Calculated properties

DD-RSH-CAM run on ordered AlSb0.125As0.875 (F-43m), substitutional Ti on the Al site, site 16e of an ordered alloy, 4 As neighbours, ⟨d⟩ = 2.48 Å finished: distance from the Ti atom to its nearest neighbour, As (charge +1) = 2.49 Å, displacement of the Ti atom from the lattice site (charge +1) = 0.04 Å, distance from the Ti atom to its nearest neighbour, As (charge 0) = 2.55 Å, displacement of the Ti atom from the lattice site (charge 0) = 0.03 Å, distance from the Ti atom to its nearest neighbour, As (charge -1) = 2.60 Å, displacement of the Ti atom from the lattice site (charge -1) = 0.01 Å